an O vacancy near the interface of orthorhombic HfO2(100) on amorphous SiO2, 0.7 Å into the orthorhombic HfO2 from interface 1 / HISS (remark: one site in one model; a metastable level in HSE06; the defect moves or rebonds away from this site; the same calculation in HSE06 missed its lab check) / Fermi energy, from the orthorhombic HfO2 VBM, at which charge states +2 and +1 are equally stable 6.31 eV
an O vacancy near the interface of orthorhombic HfO2(100) on amorphous Al2O3, 1.3 Å into the amorphous Al2O3 from interface 1, at a site bonded to 3 Al / HISS (remark: one site in one model; includes a wider rearrangement of the stack; not converged with the cell's size; a lower structure may be missing; the same calculation in HSE06 missed its lab check) / Fermi energy, from the orthorhombic HfO2 VBM, at which charge states +2 and 0 are equally stable 4.62 eV